[HSE06] Ga₂Ag₂Te₃Se in C2: theoretical minimum vertical gap between the valence and conduction bands = 1.26 eV, theoretical Eg (with SOC) = 1.08 eV
[r2SCAN+U] MnAgTeO₆ in C2: average volume per atom = 11.9 Å3/atom
[r2SCAN] SnRhSb in F4̄3m: magnetization M = 0.00 μB/atom
[r2SCAN+rVV10] AgNO3 in Pbca, (021) surface: specific surface energy = 0.39 J/m²
[r2SCAN] Nd3Cu3Sb4 in I-43d: incompressibility = 78 GPa
[r2SCAN] Ga₈Ge (031) surface in Fmmm: WF = 4.18 eV
[r2SCAN+rVV10] ZrInCuSe₂S (100) surface in Pnma: ionization potential = 4.52 eV
[r2SCAN] PdCuO₂ in Pmna: mass density = 7.25 g cm⁻³, E_hull (compound itself excluded from the hull) = -33 meV atom⁻¹, E_coh per atom = 4.13 eV/atom
[the filling of voids (r2SCAN)] Cu3N in Pm-3m, element: H: hydrogen atoms accommodated per host formula unit = 2
[r2SCAN] Ag₁₇Ca₂ (101̄1) surface in R3̄m: specific surface energy = 0.89 J/m²
[r2SCAN] CuPS in Pnma: G-modulus = 44 GPa, elastic modulus = 113 GPa
[r2SCAN] Ta₂LiN₃ in P6₃/mcm: G-modulus = 184 GPa, elastic modulus = 445 GPa
[r2SCAN+U ΔSCF, scaled to measurement] SrBON in P2₁/c: estimated energy of the first Ce³⁺ 4f–5d absorption band = 3.23 eV
[r2SCAN] NiFeSb₆ (201) surface in Pn3̄, spin-restricted: specific surface energy = 0.95 J/m²
[r2SCAN] GaNi₂Ge₃ in Pn3̄m: G-modulus = 43 GPa, elastic modulus = 116 GPa
[r2SCAN] Al₂YGdO₆ in Pmn2₁: E_form = -3.61 eV/atom
[r2SCAN, harmonic] BaCaSc2O5 in P4/mmm: lowest optical phonon frequency ω_opt(Γ) in r2SCAN (< 0 if imaginary) = 62 1/cm, largest vibrational wavenumber at the Brillouin-zone centre (r2SCAN, LO shift omitted) = 697 1/cm, ω_min at cell-doubling q-points (r2SCAN, negative if imaginary) = -72 1/cm, max. imag. phonon freq. (r2SCAN, listed as negative, 0 if none) = -74 1/cm, phonon cutoff frequency from r2SCAN = 762 1/cm
[r2SCAN+U] VNiCuO₄ in P1̄: incompressibility = 46 GPa
[LDA] LaNiIrGaGe in P4/nmm: average volume per atom = 17.3 Å3/atom
[r2SCAN+rVV10] Al₄In₄SbAs₇ in P222₁: G-modulus = 35 GPa, elastic modulus = 88 GPa
[HSE06] Y₂Ca₉O₁₂ in C2/m: average volume per atom = 14.5 Å3/atom
[r2SCAN+rVV10] Pt₂BiP₇F₂₄ (101̄1) surface in R3m: specific surface energy = 0.13 J/m²
[r2SCAN] ZrCa₂O₄ in Pbca: incompressibility = 131 GPa
[r2SCAN+rVV10] InCsS₂ in C2/c: average surface energy of the equilibrium crystal shape = 0.41 J/m², fractional area of the dominant set of symmetry-equivalent faces on the Wulff polyhedron = 28 %, flatness of the minimum-surface-energy crystal shape = 1.47, Wulff shape elongation = 1, sphericity of the equilibrium crystal shape = 0.92, 5 nm particle formation energy = -1.107 eV/atom